Computed values

formula & case & theory & remark & result \\
\hline
bare TiN(100) & reaction Si2Cl6 → SiCl3* + SiCl3* at a full inhibitor layer of aniline (bound by aniline → C6H6N* + ½ H2; 4.5 per nm²), 1.78 nm² cell & rev-vdW-DF2//r2SCAN+rVV10 & not checked against measurements; a higher saddle may lie on the way; its electronic state is in doubt; other bonds change too; the inhibitors move aside, over an unknown barrier & transition-state energy relative to the adsorbed state 3.08 eV \\
low-cristobalite SiO2(101) carrying 4.9 surface-bound Cl per nm² & reaction MoOCl4 → MoOCl4(Cl)* (in which the surface's Si-Cl bond parts, with what it took from the surface in brackets), 1.63 nm² supercell & HSE06-D3(BJ)//r2SCAN+rVV10 & r2SCAN+rVV10 missed its lab check on barriers & transition-state energy relative to the adsorbed state 1.51 eV; TS energy relative to separated reactants 0.91 eV \\